vdW-DF2 predicts that CoCp(CO)2 adsorbed on bare Ta(110) (coverage 0.81 per nm², intact) has a shortest C-Ta bond length between adsorbate and surface of 2.17 Å.